First-principles data

Formula & Case & Method & Remark & Result \\
\hline
the aqueous cleavage of the Si-H bond of Si(OSiH3)3-H (a cluster model of silicon's native oxide) by NH3 & 3 further explicit waters, etchant at 1 mol/L, associative path & PBE0-D3(BJ)/SMD//B3LYP-D4 & this method missed its lab check & Gibbs energy of the reactant complex relative to the separated reactants (25 °C) 37.6 kJ/mol; Gibbs energy of the first transition state relative to the separated reactants (Si-N forms and Si-O forms, 25 °C) 95.1 kJ/mol; Gibbs energy of the intermediate relative to the separated reactants (adduct, 25 °C) 75.3 kJ/mol; Gibbs energy of the second transition state relative to the separated reactants (Si-H breaks and 3 H transfers, 25 °C) 127.8 kJ/mol; Gibbs energy of the product complex relative to the separated reactants (25 °C) -27.3 kJ/mol \\
Ge–H bond cleavage by H2O in the Ge(SiH3)2F–H cluster model of SiGe in aqueous solution & associative mechanism, in pure water, 3 extra water molecules treated explicitly & r²SCAN-D4/SMD//B3LYP-D4 & this method missed its lab check & Gibbs energy of the reactant complex relative to the separated reactants (25 °C) 16.3 kJ/mol; Gibbs energy of the intermediate relative to the separated reactants (adduct, 25 °C) 15.2 kJ/mol; Gibbs energy of the second transition state relative to the separated reactants (Ge-H breaks and 4 H transfers, 25 °C) 108.9 kJ/mol; Gibbs energy of the product complex relative to the separated reactants (25 °C) -1.6 kJ/mol \\
aqueous Si–Cl bond cleavage in SiH3-Cl by H2O with the assistance of HF & 3 added explicit waters, c(etchant) = 1 mol/L, along the associative path & ωB97M-V/SMD//B3LYP-D4 & this method missed its lab check & Gibbs energy of the reactant complex relative to the separated reactants (25 °C) 24.1 kJ/mol; Gibbs energy of the intermediate relative to the separated reactants (adduct, 25 °C) 23.6 kJ/mol; Gibbs energy of the second transition state relative to the separated reactants (Si-Cl breaks and 4 H transfers, 25 °C) 32.5 kJ/mol; Gibbs energy of the product complex relative to the separated reactants (25 °C) 6.4 kJ/mol \\
aqueous oxidation of the Si-H bond of Si(SiH3)(PH2)(OH)-H (a cluster model of silicon with phosphorus) by peracetic acid & reactants plus 3 explicit H2O, etchant conc. 1 M, multistep oxidative route & r²SCAN-D4/SMD//B3LYP-D4 & this method missed its lab check & Gibbs energy of the reactant complex relative to the separated reactants (25 °C) 15.8 kJ/mol; Gibbs energy of the first transition state relative to the separated reactants (Si-O forms and 2 H transfers, 25 °C) 62.1 kJ/mol; Gibbs energy of the intermediate relative to the separated reactants (adduct, 25 °C) 57.9 kJ/mol; Gibbs energy of the second transition state relative to the separated reactants (H-O forms, Si-H breaks, O-O breaks and H transfer, 25 °C) 60.2 kJ/mol; Gibbs energy of the product complex relative to the separated reactants (25 °C) -420.2 kJ/mol \\
breaking of the In-N bond in a cluster model of InN, InCl2(H2O)-NH2, on reaction with HBr in the aqueous phase & 3 additional explicit water molecules, 1 M preassociated etchant, incoming ligand binds to the metal first & PBE0-D3(BJ)/SMD//B3LYP-D4 & this method missed its lab check; includes the metal's uptake of water; the metal may hold too few waters & Gibbs energy of the reactant complex relative to the separated reactants (25 °C) -44.2 kJ/mol; Gibbs energy of the intermediate relative to the separated reactants (with the bond whole and a new group other than water on the metal, 25 °C) -53.6 kJ/mol; Gibbs energy of the second transition state relative to the separated reactants (In-N breaks, 25 °C) -3.6 kJ/mol; Gibbs energy of the product complex relative to the separated reactants (25 °C) -40.5 kJ/mol \\
splitting of the Ge-H bond of the SiGe model compound GeH(SiH3)2-H by the F⁻ anion in water & direct mechanism with no adduct intermediate, 3 additional explicit waters, etchant concentration 1 mol/L & ωB97M-V/SMD//B3LYP-D4 & this method missed its lab check & Gibbs energy of the reactant complex relative to the separated reactants (25 °C) 36.3 kJ/mol; Gibbs energy of the transition state relative to the separated reactants (Ge-O forms, Ge-H breaks and H transfer, 25 °C) 182.7 kJ/mol; Gibbs energy of the product complex relative to the separated reactants (25 °C) 54.8 kJ/mol \\
the aqueous cleavage of the Si-C bond of Si(OH)F2-CH3 (a cluster model of a low-k organosilicate) by water & 3 further explicit waters, in pure water, associative path & LC-ωPBE-D3(BJ)/SMD//B3LYP-D4 & this method missed its lab check & Gibbs energy of the reactant complex relative to the separated reactants (25 °C) 16.3 kJ/mol; Gibbs energy of the first transition state relative to the separated reactants (Si-O forms, 25 °C) 48.9 kJ/mol; Gibbs energy of the intermediate relative to the separated reactants (adduct, 25 °C) 42.9 kJ/mol; Gibbs energy of the second transition state relative to the separated reactants (Si-C breaks and 2 H transfers, 25 °C) 162.3 kJ/mol; Gibbs energy of the product complex relative to the separated reactants (25 °C) -68.9 kJ/mol \\
the aqueous cleavage of the Si-O bond of SiF-O at a corner of the cage Si4O6, whose other corners bear H (a cluster model of SiO2) by F⁻ & 3 further explicit waters, etchant at 1 mol/L, associative path & r²SCAN-D4/SMD//B3LYP-D4 & this method missed its lab check & Gibbs energy of the reactant complex relative to the separated reactants (25 °C) 40.1 kJ/mol; Gibbs energy of the intermediate relative to the separated reactants (adduct, 25 °C) -18.7 kJ/mol; Gibbs energy of the second transition state relative to the separated reactants (Si-O breaks, 25 °C) -7.8 kJ/mol; Gibbs energy of the product complex relative to the separated reactants (25 °C) -88.0 kJ/mol \\
Si–H bond scission by OH⁻(aq) in the SiGe model cluster Si(GeH3)(OH)2–H & 3 added explicit waters, c(etchant) = 1 mol/L, along the associative path & PBE0-D3(BJ)/SMD//B3LYP-D4 & this method missed its lab check & Gibbs energy of the reactant complex relative to the separated reactants (25 °C) -13.2 kJ/mol; Gibbs energy of the first transition state relative to the separated reactants (Si-O forms, 25 °C) 40.4 kJ/mol; Gibbs energy of the intermediate relative to the separated reactants (adduct, 25 °C) 8.5 kJ/mol; Gibbs energy of the second transition state relative to the separated reactants (Si-H breaks and H transfer, 25 °C) 35.7 kJ/mol; Gibbs energy of the product complex relative to the separated reactants (25 °C) -92.2 kJ/mol \\
aqueous cleavage of the Si-O bond of Si(CH2SiH3)(OH)2-OSiH3 (a cluster model of a low-k film or a silane's monolayer) by HF2⁻ & 3 added explicit waters, c(etchant) = 1 mol/L, along the associative path & LC-ωPBE-D3(BJ)/SMD//B3LYP-D4 & this method missed its lab check & Gibbs energy of the reactant complex relative to the separated reactants (25 °C) 14.4 kJ/mol; Gibbs energy of the first transition state relative to the separated reactants (Si-F forms and H transfer, 25 °C) 69.0 kJ/mol; Gibbs energy of the first intermediate relative to the separated reactants (adduct, 25 °C) 41.5 kJ/mol; Gibbs energy of the second transition state relative to the separated reactants (3 H transfers, 25 °C) 80.2 kJ/mol; Gibbs energy of the second intermediate relative to the separated reactants (adduct, 25 °C) 48.3 kJ/mol; Gibbs energy of the third transition state relative to the separated reactants (Si-O breaks and H transfer, 25 °C) 64.2 kJ/mol \\
Ge-O scission by HF (aqueous, Ge cluster model Ge(GeH3)3-OH) & direct mechanism with no adduct intermediate, 3 additional explicit waters, etchant concentration 1 mol/L & ωB97M-V/C-PCM//B3LYP-D4 & this method missed its lab check & Gibbs energy of the reactant complex relative to the separated reactants (25 °C) 17.8 kJ/mol; Gibbs energy of the transition state relative to the separated reactants (Ge-F forms, Ge-O breaks and 4 H transfers, 25 °C) 83.6 kJ/mol; Gibbs energy of the product complex relative to the separated reactants (25 °C) 6.5 kJ/mol \\
aqueous cleavage of the Si-H bond of Si(SiH3)(CH3)(OH)-H (a cluster model of silicon with carbon) by F⁻ & 3 added explicit waters, c(etchant) = 1 mol/L, along the associative path & ωB97M-V/C-PCM//B3LYP-D4 & this method missed its lab check & Gibbs energy of the reactant complex relative to the separated reactants (25 °C) 20.4 kJ/mol; Gibbs energy of the first intermediate relative to the separated reactants (adduct, 25 °C) 38.0 kJ/mol; Gibbs energy of the second transition state relative to the separated reactants (Si-H breaks, 25 °C) 74.1 kJ/mol; Gibbs energy of the second intermediate relative to the separated reactants (with the bond broken and a new group on the center, 25 °C) 61.6 kJ/mol; Gibbs energy of the product complex relative to the separated reactants (25 °C) -59.0 kJ/mol \\
the aqueous cleavage of the Ge-H bond of Ge(SiH3)3-H (a cluster model of SiGe) by OH⁻ & 3 further explicit waters, etchant at 1 mol/L, direct path with no adduct & LC-ωPBE-D3(BJ)/SMD//B3LYP-D4 & this method missed its lab check & Gibbs energy of the reactant complex relative to the separated reactants (25 °C) 35.3 kJ/mol; Gibbs energy of the transition state relative to the separated reactants (2 Ge-O bonds form, Ge-H breaks and H transfer, 25 °C) 130.2 kJ/mol; Gibbs energy of the product complex relative to the separated reactants (25 °C) 34.5 kJ/mol \\
the aqueous cleavage of the Si-N bond of Si(NHSiH3)2(OH)-NHSiH3 (a cluster model of silicon nitride) by water (helped by F⁻) & 3 further explicit waters, etchant at 1 mol/L, associative path & LC-ωPBE-D3(BJ)/SMD//B3LYP-D4 & this method missed its lab check & Gibbs energy of the reactant complex relative to the separated reactants (25 °C) 16.4 kJ/mol; Gibbs energy of the first transition state relative to the separated reactants (Si-O forms and H transfer, 25 °C) 89.6 kJ/mol; Gibbs energy of the first intermediate relative to the separated reactants (adduct, 25 °C) 79.8 kJ/mol; Gibbs energy of the second transition state relative to the separated reactants (2 H transfers, 25 °C) 87.5 kJ/mol; Gibbs energy of the second intermediate relative to the separated reactants (adduct, 25 °C) 47.6 kJ/mol; Gibbs energy of the third transition state relative to the separated reactants (Si-N breaks, 25 °C) 50.1 kJ/mol \\
aqueous Si-N bond rupture in the Si(OSiH3)2(NH2)-NHSiH3 cluster model of Si oxynitride with H3PO4 as the etching species & 3 added explicit waters, c(etchant) = 1 mol/L, along the associative path & ωB97M-V/C-PCM//B3LYP-D4 & this method missed its lab check & Gibbs energy of the reactant complex relative to the separated reactants (25 °C) 9.9 kJ/mol; Gibbs energy of the first transition state relative to the separated reactants (Si-O forms, 25 °C) 21.3 kJ/mol; Gibbs energy of the first intermediate relative to the separated reactants (adduct, 25 °C) -8.3 kJ/mol; Gibbs energy of the second transition state relative to the separated reactants (2 H transfers, 25 °C) 27.5 kJ/mol; Gibbs energy of the second intermediate relative to the separated reactants (adduct, 25 °C) -12.3 kJ/mol; Gibbs energy of the third transition state relative to the separated reactants (Si-N breaks, 25 °C) 4.0 kJ/mol \\
the aqueous cleavage of the Ge-Si bond of GeH(OH)2-SiH3 (a cluster model of SiGe) by water & 3 further explicit waters, in pure water, direct path with no adduct & r²SCAN-D4/SMD//B3LYP-D4 & this method missed its lab check & Gibbs energy of the reactant complex relative to the separated reactants (25 °C) 6.0 kJ/mol; Gibbs energy of the first transition state relative to the separated reactants (Ge-O forms, Ge-Si breaks and H transfer, 25 °C) 152.5 kJ/mol; Gibbs energy of the intermediate relative to the separated reactants (with the bond broken and a new group on the center, 25 °C) 140.2 kJ/mol; Gibbs energy of the product complex relative to the separated reactants (25 °C) -14.2 kJ/mol \\
the aqueous oxidation of the Si-Ge bond of SiH(GeH3)2-GeH3 (a cluster model of SiGe) by peracetic acid & 3 further explicit waters, etchant at 1 mol/L, multistep oxidation & ωB97M-V/C-PCM//B3LYP-D4 & this method missed its lab check & Gibbs energy of the reactant complex relative to the separated reactants (25 °C) 35.2 kJ/mol; Gibbs energy of the first transition state relative to the separated reactants (Si-O forms and 2 H transfers, 25 °C) 104.0 kJ/mol; Gibbs energy of the intermediate relative to the separated reactants (adduct, 25 °C) 102.4 kJ/mol; Gibbs energy of the second transition state relative to the separated reactants (Ge-O forms, Si-Ge breaks, O-O breaks and 2 H transfers, 25 °C) 131.5 kJ/mol; Gibbs energy of the product complex relative to the separated reactants (25 °C) -375.1 kJ/mol \\
rupture of the Si–O bond in the SiF2-O moiety of the SiF2O(SiH2O) ring (a cluster mimicking strained SiO2) by HF in aqueous medium & 3 added explicit waters, c(etchant) = 1 mol/L, along the associative path & LC-ωPBE-D3(BJ)/SMD//B3LYP-D4 & this method missed its lab check & Gibbs energy of the reactant complex relative to the separated reactants (25 °C) 31.9 kJ/mol; Gibbs energy of the first intermediate relative to the separated reactants (adduct, 25 °C) -31.6 kJ/mol; Gibbs energy of the second transition state relative to the separated reactants (Si-F forms and 2 H transfers, 25 °C) 6.2 kJ/mol; Gibbs energy of the second intermediate relative to the separated reactants (adduct, 25 °C) -48.4 kJ/mol; Gibbs energy of the third intermediate relative to the separated reactants (adduct, 25 °C) -56.9 kJ/mol; Gibbs energy of the third transition state relative to the separated reactants (Si-O breaks, 25 °C) -44.6 kJ/mol \\
aqueous cleavage of the Si-C bond of Si(OH)3-C≡CH (a cluster model of a low-k film, as made or after a plasma) by OH⁻ & 3 added explicit waters, c(etchant) = 1 mol/L, along the associative path & DLPNO-CCSD(T)/CBS//B3LYP-D4 plus ωB97M-V/SMD solvation & this method missed its lab check & Gibbs energy of the reactant complex relative to the separated reactants (25 °C) -22.0 kJ/mol; Gibbs energy of the first transition state relative to the separated reactants (Si-O forms and H transfer, 25 °C) 37.5 kJ/mol; Gibbs energy of the intermediate relative to the separated reactants (adduct, 25 °C) -3.4 kJ/mol; Gibbs energy of the second transition state relative to the separated reactants (Si-C breaks and H transfer, 25 °C) 20.0 kJ/mol; Gibbs energy of the product complex relative to the separated reactants (25 °C) -67.7 kJ/mol \\
oxidation of the Ge–Si linkage in the SiGe model compound GeH(GeH3)(SiH3)–SiH3 with AcOOH in H2O & etchant conc. 1 M, single-step oxidation, 3 added explicit H₂O & ωB97M-V/SMD//B3LYP-D4 & this method missed its lab check & Gibbs energy of the reactant complex relative to the separated reactants (25 °C) 20.5 kJ/mol; Gibbs energy of the transition state relative to the separated reactants (Ge-O forms, Si-O forms, Ge-Si breaks, O-O breaks and H transfer, 25 °C) 110.2 kJ/mol; Gibbs energy of the product complex relative to the separated reactants (25 °C) -397.7 kJ/mol \\
oxidation of the Ge–Ge bond in the germanium cluster model GeH(GeH3)2–GeH3 by HO2⁻ in aqueous solution & etchant conc. 1 M, single-step oxidation, 3 added explicit H₂O & LC-ωPBE-D3(BJ)/SMD//B3LYP-D4 & this method missed its lab check & Gibbs energy of the reactant complex relative to the separated reactants (25 °C) 13.8 kJ/mol; Gibbs energy of the transition state relative to the separated reactants (2 Ge-O bonds form, Ge-Ge breaks and O-O breaks, 25 °C) 150.8 kJ/mol; Gibbs energy of the product complex relative to the separated reactants (25 °C) -313.0 kJ/mol \\
the aqueous cleavage of the Zr-N bond of ZrF3-NHZr(OH)3 (a cluster model of the oxidised surface of a nitride of Zr) by F⁻ & 3 further explicit waters, etchant at 1 mol/L, a path on which the metal first binds the new group & r²SCAN-D4/SMD//B3LYP-D4 & this method missed its lab check; includes the metal's uptake of water; the metal may hold too few waters; forms with a further bridge, which can be much lower, were left out & Gibbs energy of the reactant complex relative to the separated reactants (25 °C) -143.9 kJ/mol; Gibbs energy of the first transition state relative to the separated reactants (Zr-F forms, 25 °C) -126.4 kJ/mol; Gibbs energy of the intermediate relative to the separated reactants (with the bond whole and a new group other than water on the metal, 25 °C) -198.1 kJ/mol; Gibbs energy of the second transition state relative to the separated reactants (Zr-N breaks, 25 °C) -123.8 kJ/mol; Gibbs energy of the product complex relative to the separated reactants (25 °C) -223.2 kJ/mol \\
hydrolysis of the Al–Sb bond in the AlSb cluster model Al(OH)2(H2O)-SbH2 by H2O in aqueous solution & pure-water hydrolysis, 3 explicit water molecules added & LC-ωPBE-D3(BJ)/SMD//B3LYP-D4 & this method missed its lab check; includes the metal's uptake of water; the metal may hold too few waters & Gibbs energy of the reactant complex relative to the separated reactants (25 °C) -13.0 kJ/mol; Gibbs energy of the first transition state relative to the separated reactants (Al-Sb breaks, 25 °C) 16.7 kJ/mol; Gibbs energy of the intermediate relative to the separated reactants (with the bond broken and no new group other than water on the metal, 25 °C) 8.1 kJ/mol; Gibbs energy of the second transition state relative to the separated reactants (H transfer, 25 °C) 11.3 kJ/mol; Gibbs energy of the product complex relative to the separated reactants (25 °C) -72.3 kJ/mol \\
breaking of the Si-O bond in a cluster model of SiO2, Si(OSiH3)3-OH, on reaction with HF in the aqueous phase & 3 added explicit waters, c(etchant) = 1 mol/L, along the associative path & ωB97M-V/C-PCM//B3LYP-D4 & this method missed its lab check & Gibbs energy of the reactant complex relative to the separated reactants (25 °C) 25.9 kJ/mol; Gibbs energy of the first transition state relative to the separated reactants (Si-F forms and 2 H transfers, 25 °C) 67.4 kJ/mol; Gibbs energy of the first intermediate relative to the separated reactants (adduct, 25 °C) 59.6 kJ/mol; Gibbs energy of the second transition state relative to the separated reactants (2 H transfers, 25 °C) 65.1 kJ/mol; Gibbs energy of the second intermediate relative to the separated reactants (adduct, 25 °C) 28.9 kJ/mol; Gibbs energy of the third transition state relative to the separated reactants (Si-O breaks, 25 °C) 39.7 kJ/mol \\